Simulation summary

According to r2SCAN+D3(BJ), a 2D sheet of ordered MoSSe0.5Te0.5 [C2/m] (2L) has a mean electron effective mass of 0.60 electron masses.